AuK2Br3Cl (Amm2) | HSE06 (remark: doubtful: a missing or small moment may come from starting with too little spin, or none) | density of states within about 0.4 eV of the Fermi level: 0.302 states/eV per atom
PtRu3Gd2 (R-3m) | r2SCAN (remark: doubtful) | density of states within about 0.2 eV of the Fermi level: 0.777 states/eV per atom | spin polarisation near the Fermi level: -8.68 % | shear modulus (Hill average): 45.74 GPa | Young's modulus (Hill average): 125.3 GPa | elastic constant C11: 227.9 GPa | elastic constant C12: 167.9 GPa